* H/Si(110) surface, H-covered everywhere but the reaction site, reaction SiHCl3(g) → SiHCl2* + Cl* (dissociative adsorption) at two top atoms that surface each other across a trough (bare Si and bare Si), 1.25 nm² cell: rev-vdW-DF2//r²SCAN+rVV10 (remark: r2SCAN+rVV10 missed its lab check on barriers) surface reaction barrier from the adsorbed reactant, E_act 0.13 eV, transition state energy with respect to the isolated reactants -0.17 eV, ΔE‡_rev 2.06 eV, energetic span of the reaction path (largest rise from any state to a later one) 0.13 eV
* hydroxylated low-cristobalite SiO2(101) with 4.9 non-geminal silanols per nm², etch step (*O)SiF3 + H2O(g) → *OH + SiF3(OH)(g) (H2O breaking the last Si-O back bond; once the site has reacted with 2 HF), 1.63 nm² cell: RPBE//r²SCAN+rVV10 (remark: r2SCAN+rVV10 missed its lab check on barriers) forward activation barrier starting from the adsorbed reactant 1.41 eV, TS energy relative to separated reactants 1.15 eV, E_TS − E_products(ads) 1.36 eV